Calculated properties

Calculations on the transition state for diffusion of C into the Si/Ti-terminated C54-TiSi2(131) surface (axes a < b < c, 1.4 C atoms/nm², between its most stable site up to 2.15 Å deep and that 2.15 to 4.3 Å deep) with rev-vdW-DF2 yield a height of C above the clean surface's top atoms of -2.60 Å, a distance from C to the nearest Si of 1.90 Å, a distance from C to the nearest Ti of 2.17 Å and a Bader charge of C of -1.75 e.